First-principles data

compound; space group; functional; result
barium copper hydride BaCu2H4; Cc, monoclinic; DFT (r2SCAN); "Ba 5p PDOS per atom integrated over occupied states 6.0; Ba 5p-band center vs. VBM (occupied states) -13.56 eV; Cu 3d PDOS per atom integrated over occupied states 9.8; Cu 3d-band center vs. VBM (occupied states) -2.47 eV; H 1s PDOS per atom integrated over occupied states 1.5; H 1s-band center vs. VBM (occupied states) -4.50 eV"
KSbF5; Cm, monoclinic; DFT (r2SCAN); "mean K Bader volume 20.5 Å3; mean Sb Bader volume 15.3 Å3; mean F Bader volume 17.1 Å3"
strontium ruthenium silicide SrRuSi3; I4mm, tetragonal; DFT (r2SCAN); "average Bader charge of Sr 1.34 e; average Bader charge of Ru -1.28 e; average Bader charge of Si -0.02 e"
Ba6Sb3O2; I4/mmm, tetragonal; r2SCAN+rVV10; "R(450 nm) 26 %; R(550 nm) 25 %; R(633 nm) 22 %; R(650 nm) 21 %"
silver hafnium bromide Ag2HfBr6; R-3, rhombohedral; r2SCAN+rVV10; calculated smallest direct gap including spin–orbit coupling (SOC) 2.82 eV
SrY2Ni4Ga2 intermetallic; C2/m, monoclinic; DFT (r2SCAN); "interband part of Im ε(ω) at a photon energy of 3 eV 9.8; interband part of Im ε(ω) at a photon energy of 5 eV 5.5"
GaH2P3O10·2H2O; P2/c; r2SCAN+rVV10; "effective mass of electrons in the layer plane 0.51 m0; electron density-of-states effective mass 0.51 m0; conduction band effective density of states Nc at 300 K 9.1e+18 per cm³; energy distance from the lowest conduction band to the next 1.01 eV; hole effective mass 6.3 m0; in-plane mh* 5.2 m0"
lanthanum cadmium phosphide LaCd3P3; P63/mmc, hexagonal; DFT (r2SCAN); "formation energy relative to the convex hull 0.0 meV atom⁻¹; E_coh per atom 3.15 eV per atom; theoretical density 5.53 g/cm³"